According to GAM, the La-Au-Cu compound La₂AuCu (P4/mmm) has a formation energy of -0.30 eV/atom.